Cs2Zn3Se4 in Ibam, no. 72, temperature: 300 by Boltzmann equation in PET-MAD, on a structure that the potential relaxed and DFT didn't => direction-averaged lattice thermal conductivity at room temperature from the phonon BTE with a machine-learning interatomic potential 0.91 W/mK, lattice contribution to the thermal conductivity at room temperature, maximum over all directions (Boltzmann transport, machine-learnt potential) 1.07 W/mK, κ_L along the lowest-κ direction at room temperature (MLIP, BTE) 0.65 W/mK, max/min LTC anisotropy at room temperature (MLIP-BTE) 1.64, Tr(κ_L)/3 of the isotope-pure crystal at room temperature from the phonon Boltzmann equation with an ML interatomic potential 0.92 W/mK, average phonon linewidth-to-frequency ratio at room temperature from the Boltzmann transport equation with a machine-learned interatomic potential 2.98 %
Ti3Sn7O20 in Cmmm, no. 65 by r²SCAN => bulk modulus B_0 216 GPa
GaSiPN4 in R3 by r²SCAN => mass density 4.06 g/cm3, E_hull (compound itself excluded from the hull) -80 meV/atom, E_coh 5.15 eV atom⁻¹
Sb3O3(BO3) in P6_3/m, no. 176 by HSE => ΔH_f -1.57 eV atom⁻¹
As2Te2Se in P2_1/c, no. 14, temperature: 300 by Boltzmann equation in r²SCAN+rVV10 => orientation-averaged phonon thermal conductivity at room temperature from r²SCAN Boltzmann transport calculations 0.83 W/mK, smallest eigenvalue of the κ_L tensor at room temperature (r2SCAN-BTE) 0.52 W/mK, κ_L,max/κ_L,min at room temperature (r2SCAN, BTE) 2.23, mean relative phonon linewidth at room temperature (BTE, r2SCAN) 1.77 %, off-diagonal share of the lattice thermal conductivity at room temperature from r2SCAN Boltzmann transport 11.68 %
Li2Si in R-3m, no. 166 by r²SCAN => mass density 1.38 g/cm3, E_hull (compound itself excluded from the hull) 37 meV/atom, E_coh 2.84 eV atom⁻¹, electronic DOS g(E_F) 0.17 per eV per atom [observed: Li2Si (C2/m): density 1.364 g/cm³]
CsXeF5 in Pnma, no. 62 by DD-r²SCANH with spin-orbit coupling => computed bandgap energy 7.34 eV
CaZrGeO5 in C2/c, no. 15 by HSE06+D3 => computed bandgap energy 5.77 eV
Pt4Ge3Sb2Te3 in R3, no. 146, temperature: 300, bands: hse06, carriers: holes, doping: 19 by phonons at Γ and the response to a field (r²SCAN+rVV10) => DC dielectric constant specified in the AMSET settings 34.5, ħω_po 22 meV
CdZnSbAs in Pca21 by HSE => computed smallest direct gap 0.86 eV
ZnGa2SnN4 in I-4, temperature: 300, mass of: Sn, mass: 70.0 by Boltzmann equation in r²SCAN, with Sn's mass set to 70 => orientation-averaged phonon thermal conductivity at room temperature from the Boltzmann transport equation using r²SCAN and a modified mass for one element 72.44 W/mK, largest eigenvalue of κ_lat (r2SCAN, phonon BTE, T = 300 K, one element's mass altered) 73.01 W/mK, smallest principal component of the lattice thermal conductivity tensor at room temperature from the Boltzmann transport equation with r²SCAN and a modified mass for one element 72.16 W/mK, ratio of maximum to minimum directional lattice thermal conductivity at room temperature from the Boltzmann transport equation with r2SCAN and an altered atomic mass for one element 1.01, κ_lat (avg., isotopically pure, 300 K, r2SCAN-BTE, mass of one element modified) 78.64 W/mK, mean fractional linewidth ⟨Γ/ω⟩ at room temperature from the phonon BTE (r2SCAN, one element assigned a different mass) 0.38 %
cupric oxide in P4_2/m, no. 84, temperature: 300 by r²SCAN+U (remark: without scattering by spins) => phonon thermal conductivity κ_ph in the direction where it is highest, from the Boltzmann equation with r2SCAN+U at room temperature 25.09 W/mK, r2SCAN+U BTE mean phonon thermal conductivity at room temperature neglecting phonon-isotope scattering 25.14 W/mK, BTE-calculated LTC along the a axis at room temperature using r2SCAN+U 25.09 W/mK, r2SCAN+U phonon thermal conductivity in the b direction at room temperature from the Boltzmann transport equation 25.09 W/mK, r²SCAN+U Boltzmann transport lattice thermal conductivity κ_lat along [001] at room temperature 23.44 W/mK [observed: CuO (C2/c): thermal conductivity 13.5 W/(m K) (298 K)]